When tungsten monocarbide (P-6m2, hexagonal) (WC-type, [0001] tension under a constant hydrostatic pressure of 8 GPa, other stress components relaxed, stress and strain relative to the hydrostatic state) is calculated with PBEsol (remark: not checked against measurements; in r2SCAN an instability sets in before the peak), the tensile σ_ideal (first true-stress peak) is 116.7 GPa and the engineering tensile strain at peak stress is 30 %.